r²SCAN on HSE06 geometries predicts that a N–Sc defect pair (N_O–Sc_Hf) in ordered Hf0.5Zr0.5O2 (space group No. 7) (polar orthorhombic phase, Hf and Zr in alternate (001) planes, charge +1, spin 1/2, on the O site with 2 Hf and 1 Zr at a mean 2.11 Å, about C1 symmetry, nucleus: Sc with 6 O at 2.00 to 2.27 Å and 1 N at 2.08 Å, part of the defect, 2.08 Å from the atom with the most spin) (remark: not checked against measurements) has a ⁴⁵Sc quadrupolar coupling constant C_Q of 24.6 MHz.

HSE06 ΔSCF gives a Si atom (bonded to 3 O at 1.61 to 1.64 Å and 1 Si at 2.41 Å; 1.2 Å from the defect's centre; 3.3 Å into the amorphous SiO2 from the interface) at an O vacancy (charge 0; 2.7 Å into the amorphous SiO2 from the interface) in a stack of SiO2 on (001)-oriented Si0.5Ge0.5 strained to match the silicon lattice (remark: atoms' shifts narrowly missed their lab check; one small model of the interface; the alloy is an ordered stand-in; the frozen core made Si's shifts 12% too large in test molecules) a ΔE_B(Si 2p) relative to the same atom in the defect-free system of -0.72 eV.